DFT results

r²SCAN+U run on Ag2NiO3 (P-3m1) finished: V/N = 11.2 Å^3/atom
r²SCAN+rVV10 run on Mg3SnSe4 (I-42m) finished: ΔHf = -1.07 eV per atom